Simulation summary

## Mo(C6H6)(CO)3 adsorbed on the Mo (110) facet
rev-vdW-DF2 results
shortest Mo-Mo bond length at the adsorbate/surface interface: 2.84 Å
shortest C–Mo bond length between adsorbate and surface: 2.16 Å
shortest O–Mo bond length between adsorbate and surface: 2.11 Å
longest Mo-C bond length in the adsorbate: 2.38 Å
maximum C-C bond length within the adsorbate: 1.42 Å
longest C-O bond length in the adsorbate: 1.37 Å

## Mo(HN(CH3)2)(N(CH3)2)2(NH2) adsorbed on Mo/N-terminated β-Mo2N(001)
rev-vdW-DF2 results
shortest Mo-Mo bond length at the adsorbate/surface interface: 2.40 Å
shortest N–Mo bond length between adsorbate and surface: 2.13 Å
longest Mo-N bond length in the adsorbate: 2.31 Å
longest C-N bond length in the adsorbate: 1.48 Å